A Sn-for-In substitution (Sn_In) (site 5 of 5) in In5AlP4As2 (Cm) (1 out of 15) was studied in SevenNet-0 (machine-learned potential), where its substitution energy equals 0.35 eV.
A Bi-for-Pb substitution (Bi_Pb) in α-PbF2 (Pnma) (1 out of 8) was studied in DFT (PBE), where its substitution energy equals 2.51 eV.
A C-for-N substitution (C_N) (site 7 of 8) in YSc5In2N8 (R3m) (1 out of 24) was studied in r2SCAN+D3(BJ)-ATM (remark: doubtful: it includes the strain energy of another functional's geometry), where its substitution energy equals 3.78 eV.
Within TPSS, a Sb-for-Se substitution (Sb_Se) in Mg4TeSe3 (P-43m) (1 out of 12) (remark: doubtful: it includes the strain energy of another functional's geometry) is found to have a substitution energy of 3.31 eV.
A B-for-C substitution (B_C) in Hf2CSn MAX phase (P63/mmc) (1 out of 8) was studied in r2SCAN+rVV10 (remark: doubtful: it includes the strain energy of another functional's geometry), where its substitution energy equals 0.77 eV.
Within r2SCAN meta-GGA, a Pb-for-Al substitution (Pb_Al) in L21 NbRu2Al (1 out of 8) (remark: doubtful) is found to have a substitution energy of 3.34 eV.
Within r2SCAN meta-GGA, Ti substituting for Sb (site 2 of 3) in BiSb3Te6 (Cm) (1 in 9) (remark: doubtful: it includes the strain energy of another functional's geometry) is found to have a substitution energy of -1.50 eV.
Within PBE+D3(BJ), a vanadium-for-Mo substitution (next to 3 Se and 3 Te) in Mo2Se3Te (P3m1) (1 out of 8) is found to have a substitution energy of 0.12 eV.
A Ga-for-Hg substitution (Ga_Hg) in MgCdHgS3 (P3m1) (1 out of 4) was studied in DFT (PBEsol), where its substitution energy equals -0.46 eV.
A Sn-for-Al substitution (Sn_Al) in antiperovskite La3AlC (1 out of 8) was studied in MACE-MPA-0 (machine-learned potential), where its substitution energy equals -1.51 eV.
Within DFT (PBEsol), Nb substituting for Ta in TaSi2 (P3112) (1 in 9) is found to have a substitution energy of -0.27 eV.
Al substituting for Ge (site 5 of 5) in Ge5Si7 (P1) (1 in 10) was studied in r2SCAN meta-GGA (remark: doubtful: it includes the strain energy of another functional's geometry), where its substitution energy equals 0.77 eV.
A Ge-for-Si substitution (Ge_Si) in PbSi2C3 (Imm2) (1 out of 10) was studied in DFT (PBE), where its substitution energy equals 1.26 eV.
Within r2SCAN meta-GGA, a Cl-for-O substitution (Cl_O) in Y2CO (R-3m) (1 out of 7) (remark: doubtful) is found to have a substitution energy of 3.20 eV.
Within DFT (PBE), C substituting for N (site 2 of 2) in β-Si3N4 (P63/m) (1 in 16) is found to have a substitution energy of 3.42 eV.
Within MACE-MPA-0 (machine-learned potential), an As-for-Si substitution (As_Si) in B20 CoSi (1 out of 16) is found to have a substitution energy of 1.48 eV.